Compound & Space group & Method & Largest principal plasma frequency [eV] \\
\hline
hexagonal HfBeSi (hafnium beryllium silicide) & P6$_3$/mmc & r²SCAN+rVV10 & 2.84 \\